First-principles data

With r²SCAN, we obtain for Ti2WPt intermetallic (P4/mmm) a shear modulus of 64.7 GPa, a Young's modulus of 176 GPa, a Poisson ratio of 0.36, a density of 12.6 g/cm³, a hydrostatic bulk modulus of 207 GPa and a universal anisotropy index of 0.76.
Calculations on Pd2Pt3Al2 intermetallic (C2/m) with r²SCAN yield a shear modulus of 33.9 GPa, a Young's modulus of 94.6 GPa, a Poisson ratio of 0.39, a density of 13.6 g/cm³, a hydrostatic bulk modulus of 118 GPa and a universal anisotropy index of 9.6.
With r²SCAN, we obtain for TiNi9Ga2 (P4/mmm) a shear modulus of 96.5 GPa, a Young's modulus of 251 GPa, a Poisson ratio of 0.30, a density of 8.87 g/cm³, a hydrostatic bulk modulus of 207 GPa and a universal anisotropy index of 0.80.
With r²SCAN, we obtain for MgTiWO6 (P-31c) a shear modulus of 75.8 GPa, a Young's modulus of 193 GPa, a Poisson ratio of 0.27, a density of 5.91 g/cm³, a hydrostatic bulk modulus of 130 GPa and a universal anisotropy index of 0.56.
Calculations on AsP3 (Pm) with r2SCAN+rVV10 yield a shear modulus of 21.7 GPa, a Young's modulus of 53.5 GPa, a Poisson ratio of 0.23, a density of 3.30 g/cm³, a hydrostatic bulk modulus of 25.2 GPa and a universal anisotropy index of 6.0.
With r²SCAN, we obtain for CuMg30AlO32 (copper magnesium aluminum oxide) (P4/mmm) a shear modulus of 127 GPa, a Young's modulus of 305 GPa, a Poisson ratio of 0.20, a density of 3.72 g/cm³, a hydrostatic bulk modulus of 168 GPa and a universal anisotropy index of 0.21.
Calculations on CoAl5 intermetallic (I4/mcm) with r²SCAN yield a shear modulus of 56.8 GPa, a Young's modulus of 145 GPa, a Poisson ratio of 0.28, a density of 3.51 g/cm³, a hydrostatic bulk modulus of 108 GPa and a universal anisotropy index of 0.31.
With r²SCAN, we obtain for TiAuIn intermetallic (F-43m) a shear modulus of 47.1 GPa, a Young's modulus of 125 GPa, a Poisson ratio of 0.32, a density of 9.60 g/cm³, a hydrostatic bulk modulus of 118 GPa and a universal anisotropy index of 0.35.